First-principles data

slab model of the orthorhombic Pca21 Hf₀.₅Zr₀.₅O₂ (111) surface (free-standing, 3 cation layers), spontaneous polarization along c, Hf and Zr on alternating atomic planes, 2:1 F-for-O exchange, 4 O replaced per 45 Å² of each surface; r2SCAN+rVV10 (remark: not checked against measurements; includes the effect of the field from its faces' net charge; it may have no barrier to the lower form; only metastable); surface excess stress per side of the slab, parallel to the 7.14 Å cell axis (negative if compressive) -2.27 N/m; excess in-plane normal force per unit width per face perpendicular to the 7.14 Å cell edge (positive in tension) -1.30 N/m; excess shear stress per face along the 7.14 Å cell edge (absolute value) 0.96 N/m